First-principles data

Compound	Symmetry	Case	Theory	Remark	Result	experimental value
Pd<sub>6</sub>SeS	No. 38	1 + 1 superlattice	LDA	doubtful: it includes the strain energy of another functional's geometry	formation energy -0.19 eV/atom	-
orthorhombic PdSi	-	-	PBEsol+DMFT	-	calculated band gap 0.00 eV	band gap 0 eV (B31, a metal, no gap)